DFT results

Co-for-Ti substitution at the (113) twin interface in TiSi₂ with the C54 structure, area per solute 0.72 nm², axis convention a < b < c by r²SCAN (remark: not checked against measurements) => segregation energy from a substitutional site in bulk TiSi2 (negative if bound) (most stable site) -1.83 eV